Calculated properties

Compound	System	Method	Remark	Bond length Xe-Ti (to the surface) [Å]	Height above the adsorbate-free surface's top heavy atom [Å]
clean (100) surface of TiN	Xe atom (bonded to Ti of the surface) of reacted XeF2 (split into Xe (on Ti) and 2 × F (on Ti)), coverage 0.86 per nm²	r2SCAN+rVV10	other products may be lower	3.26	3.1